formula & case & functional & remark & initial-state chemical shift of the O 1s binding energy from its mean in the defect-free film [eV] & ΔE_B(O 1s, initial state) with respect to the same site in the defect-free cell [eV] \\
\hline
non-crystalline InGaZnO4 formed by cooling at 3 kelvin per picosecond & O atom (bonded to 2 In and 2 Ga; to 1 In and 2 Ga without the defect; 3.20 Å from the defect) at an O vacancy (charge +2; the missing O was bonded to 1 In, 1 Ga and 1 Zn; nearest metals Ga at 2.2 Å, In at 2.3 Å, Zn at 2.3 Å, Zn at 2.7 Å and Zn at 3.2 Å) & DFT-r2SCAN & not checked against measurements; a learned potential made the glass; without the cell's charged background, about 0.2 eV higher per unit of positive charge; with the core hole its sign may differ & 0.45 & 0.24 \\